DFT results

compound; symmetry; theory; remark; formation energy from the elements [eV per atom]
orthorhombic SrYIr₄C₄; F222; MACE-MPA-0 (machine-learned potential); -; 0.02
tetragonal ordered NiGe₀.₅Si₀.₅; P4/mmm; AM05; doubtful: it relaxed to a cell whose proportions differ from the given one's by over 8%; -0.32
tetragonal WCo₃PtPd₃; P-4m2; MACE-MPA-0 (machine-learned potential); -; 0.01
rhombohedral Cs₄AsF; R-3m; SevenNet-0 (machine-learned potential); doubtful: it relaxed to a cell whose proportions differ from the given one's by over 8%; -0.85